Computed values

Compound	Symmetry	Case	Method	Remark	top zone-centre optical mode [cm⁻¹]
Ca2Al2Se5	P-3m1	-	SevenNet-l3i5+D3(BJ) (machine-learned potential)	without LO-TO splitting	479
ordered ZnS0.5Te0.5	P3m1, No. 156	ε_biax = +2.4% in the (11-20) plane	PET-OMat-S (machine-learned potential)	without LO-TO splitting	293
Mg4IrCu	I422, No. 97	at 5 GPa	HSE06 hybrid DFT	without LO-TO splitting	327
SrAg2S2	P-3m1, No. 164	-	PET-MAD-S 1.6 (machine-learned potential)	without LO-TO splitting	248
Ga3AlAs2Sb2	Pmm2	+0.8% biaxial strain in the (100) plane	DFT (PBEsol)	without LO-TO splitting	342
ordered NbAs0.125P0.875	Cmm2, No. 35	at 6 GPa	DFT (PBEsol)	without LO-TO splitting	428
ordered Cd2PtIn0.5Al0.5	P-6m2, No. 187	-	DFT (PBEsol)	without LO-TO splitting	256
BaSr3SbBr5	Imm2, No. 44	-	DFT (PBEsol)	without LO-TO splitting	148
ordered Ga0.75Al0.25P0.5Sb0.5	P3m1, No. 156	-1% uniaxial deformation along [11-20]	PET-OMat-S (machine-learned potential)	without LO-TO splitting	400
ordered Cd0.6Hg0.4Se	I-4m2, No. 119	-	DFT (PBEsol)	without LO-TO splitting	188
MgGeSb2	I-42d, No. 122	-	PET-OMAD-S (machine-learned potential)	without LO-TO splitting	253
ordered Cd0.5Zn0.5O	R3m, No. 160	-	r2SCAN meta-GGA	without LO-TO splitting	577